Computed values

| Compound | Symmetry | System | Theory | Result |
|---|---|---|---|---|
| RuAsTe | P2$_1$/c, no. 14 | (001) facet, Te-terminated, with As beneath | DFT (r2SCAN) | electron work function 4.7 eV |
| Ir$_3$Si$_7$ (iridium silicide) | Im$\bar{3}$m, no. 229 | (111) facet, terminated by half a layer of Si, with Ir$_3$Si$_3$ beneath | DFT (r2SCAN) | out-of-plane displacement of outer silicon atoms (positive away from the slab centre) -0.17 Å |
| CoNiSi4 | P4/mmm | (001) surface, ending in half a plane of Ni over 2 Si | DFT (r2SCAN) | out-of-plane displacement of outer nickel atoms (positive away from the slab centre) -0.24 Å |
| Zr$_4$RhIr intermetallic | I422, no. 97 | (110) facet, terminated by half a layer of Zr, with Zr beneath | DFT (r2SCAN) | electron work function 3.4 eV |
| C$_{26}$H$_{22}$Bi$_2$Br$_6$S$_4$ | P$\bar{1}$, no. 2 | ($\bar{1}$13) facet, H-terminated, with H$_2$S beneath | r2SCAN+rVV10 | theoretical energy gap at the surface 1.46 eV |
| Sr$_7$In$_3$O$_2$ (strontium indium oxide) | Cmmm, no. 65 | (010) facet, Sr-terminated, with In beneath and, on the other side, Sr$_2$O-terminated, with SrIn beneath | DFT (r2SCAN) | mean surface excess energy per unit area 0.55 J/m2; mean surface stress (f$_{xx}$ + f$_{yy}$)/2 (tension positive) 1.1 N/m |
| Cu2CdSiTeSe3 | Cm | F on Te's site, in the growth that favours it most | r2SCAN with HSE06 band edges | energy of formation for net charge +1 with the electron chemical potential at the VBM 0.70 eV; energy of formation for net charge 0 with the electron chemical potential at the VBM 2.06 eV; energy of formation for net charge -1 with the electron chemical potential at the VBM 3.44 eV |
| SrPtSi (strontium platinum silicide) | P2$_1$3, no. 198 | (111) facet, terminated by 3 Si, with Pt beneath | DFT (r2SCAN) | electron work function 4.3 eV |